Calculated properties

| Formula | Space group | Method | Result |
|---|---|---|---|
| monoclinic ordered Ga₀.₆Al₀.₄Sb | No. 5 | PET-OMat-S (machine-learned potential) | formation energy -0.1 eV/atom |
| hexagonal Ti₄C₂GeSn | No. 187 | PBEsol | lowest optical phonon at the zone centre (negative if imaginary) 80.47 cm⁻¹; resistivity from phonons at 300 K (in the basal plane) 14.15 μΩ cm; resistivity from phonons at 300 K (along c) 46.93 μΩ cm; electron-phonon coupling constant λ 0.304; electrons' mean free path at 300 K 8.681 nm |
| rhombohedral Ti₂Co₃Cu | No. 166 | PBEsol | bulk modulus 193 GPa |
| tetragonal ScCo₂BSi | No. 107 | SevenNet-l3i5 (machine-learned potential) | elastic constant C44 77.50 GPa; Poisson's ratio (Hill average) 0.336; longitudinal speed of sound in a polycrystal 7.287 km/s; transverse speed of sound in a polycrystal 3.624 km/s; elastic Debye temperature 532.0 K |